Q: What does vdW-DF give for Sr3V2O8 [R-3m] (remark: doubtful)?
A: The hole eff. mass (directional harmonic avg.) is 2.215 m₀.

Task: estimate the GLLB-SC result for Ge5SnN8 [I-4] (remark: doubtful).
Answer: hole eff. mass (directional harmonic avg.) 1.879 m₀

Q: What does LDA give for tetragonal Pb₂InPO₆ [P4/mmm] (remark: doubtful)?
A: The hole eff. mass (directional harmonic avg.) is 0.589 m₀.

Q: What does LAK give for orthorhombic Ba₃HfZr₂O₉ [Cmmm] (remark: doubtful)?
A: The hole eff. mass (directional harmonic avg.) is 1.235 m₀.

Q: What does PW91 give for TiGeO4 [Pmmm]?
A: The hole eff. mass (directional harmonic avg.) is 1.793 m₀.

Q: What does revPBE give for Rb2Mg8YLuSb8 [C2/m] (+1% biaxial strain in the (001) plane)?
A: The hole eff. mass (directional harmonic avg.) is 0.209 m₀.

Q: What does rSCAN give for perovskite KZnF₃ (+2% uniaxial strain along [001], other dimensions held) (remark: doubtful)?
A: The hole eff. mass (directional harmonic avg.) is 1.136 m₀.

Task: estimate the PBE result for orthorhombic PbZrS₃ [Pnma].
Answer: hole eff. mass (directional harmonic avg.) 0.885 m₀

Task: estimate the GLLB-SC result for trigonal YGa₂Al₃N₆ [P3m1] (+1% biaxial strain in the (11-20) plane).
Answer: hole eff. mass (directional harmonic avg.) 1.334 m₀

Q: What does r²SCAN give for KNa7B4O10 [P1] (remark: doubtful)?
A: The hole eff. mass (directional harmonic avg.) is 5.783 m₀.

Task: estimate the r²SCAN result for BaCaTi2O6 [Amm2] (-1% biaxial strain in the (001) plane).
Answer: hole eff. mass (directional harmonic avg.) 1.290 m₀, total energy per atom referenced to zero strain 3.185 meV per atom and average in-plane stress (tensile positive) -3.866 GPa

Q: What does GFN1-xTB (tight binding) give for HfZr3S8 [P1] (-0.8% uniaxial strain along [100])?
A: The hole eff. mass (directional harmonic avg.) is 0.696 m₀, the total energy per atom referenced to zero strain is 0.339 meV per atom and the uniaxial stress (tension positive) is -0.651 GPa.

Task: estimate the PBEsol result for NaInSTe [I212121].
Answer: hole eff. mass (directional harmonic avg.) 0.442 m₀

Q: What does LDA give for orthorhombic CsYCdSe₃ [Cmcm] (+1.2% shear strain between [010] and [001])?
A: The hole eff. mass (directional harmonic avg.) is 0.416 m₀, the total energy per atom referenced to zero strain is 0.154 meV per atom and the tangential stress is 0.144 GPa.

Q: What does LDA give for ZrTiO4 [P21] (-3% uniaxial strain along [010]) (remark: doubtful)?
A: The hole eff. mass (directional harmonic avg.) is 1.960 m₀.

Task: estimate the PBE result for a freestanding sheet of As₂SeS₂ (-2% biaxial strain in its plane).
Answer: hole eff. mass (directional harmonic avg.) 0.725 m₀, total energy per atom referenced to zero strain 3.223 meV per atom and mean in-plane 2D stress (positive = tensile) -0.458 N/m

Q: What does PBEsol give for orthorhombic KBiHf₂O₆ [Pmm2] (+3% uniaxial strain along [100], other dimensions held) (remark: doubtful)?
A: The hole eff. mass (directional harmonic avg.) is 1.711 m₀ and the total energy per atom referenced to zero strain is 9.204 meV per atom.

Task: estimate the r2SCAN+D3(BJ) result for monoclinic In₆Ga₂Te₃Se₅ [Pm].
Answer: hole eff. mass (directional harmonic avg.) 0.216 m₀

Q: What does PBEsol give for monoclinic Si₃GeO₈ [C2]?
A: The hole eff. mass (directional harmonic avg.) is 2.381 m₀.

Task: estimate the LDA result for rhombohedral Li₂SbNbO₆ [R3].
Answer: hole eff. mass (directional harmonic avg.) 1.905 m₀

Q: What does PBEsol give for tetragonal KBiSn₂O₆ [P4/mmm] (remark: doubtful)?
A: The hole eff. mass (directional harmonic avg.) is 1.585 m₀.

Q: What does LDA give for orthorhombic AlBN₂ [Pmm2] (at 4 GPa)?
A: The hole eff. mass (directional harmonic avg.) is 1.803 m₀.

Task: estimate the PBE result for monoclinic PbSbS₂Br [C2/m] (+2% uniaxial strain along [100]).
Answer: hole eff. mass (directional harmonic avg.) 0.980 m₀

Q: What does PBE give for trigonal SnGe₃O₈ [P3m1] (on the lattice of SnSi3O8) (remark: doubtful)?
A: The hole eff. mass (directional harmonic avg.) is 2.440 m₀.

Task: estimate the LAK result for orthorhombic Na₂MgSe₂ [Ibam] (+2.4% uniaxial strain along [001]) (remark: doubtful).
Answer: hole eff. mass (directional harmonic avg.) 0.724 m₀

Q: What does PBE give for rhombohedral Pb₂ZrTiO₆ [R3m] (+0.5% biaxial strain in the (0001) plane)?
A: The hole eff. mass (directional harmonic avg.) is 0.704 m₀, the total energy per atom referenced to zero strain is 0.577 meV per atom and the average in-plane stress (tensile positive) is 1.322 GPa.

Q: What does LDA give for orthorhombic MgZnF₄ [Cmmm] (remark: doubtful)?
A: The hole eff. mass (directional harmonic avg.) is 2.046 m₀.

Q: What does PBEsol give for ZrGe2N4 [R3m] (+1.5% uniaxial strain along [0001]) (remark: doubtful)?
A: The hole eff. mass (directional harmonic avg.) is 0.503 m₀.

Task: estimate the PBE+D3(BJ) result for trigonal Ga₅Al₃S₈ [P3m1].
Answer: hole eff. mass (directional harmonic avg.) 0.549 m₀

Q: What does PW91 give for tetragonal TaSbO₅ [I4mm] (remark: doubtful)?
A: The hole eff. mass (directional harmonic avg.) is 1.534 m₀.

Q: What does WC give for monoclinic B₂Al₂N₃P [Pm]?
A: The hole eff. mass (directional harmonic avg.) is 0.388 m₀.

Task: estimate the PBEsol result for tetragonal YSc₂InN₄ [I4̄m2] (-0.8% uniaxial strain along [110]).
Answer: hole eff. mass (directional harmonic avg.) 0.363 m₀, total energy per atom referenced to zero strain 0.832 meV per atom and uniaxial stress (tension positive) -2.546 GPa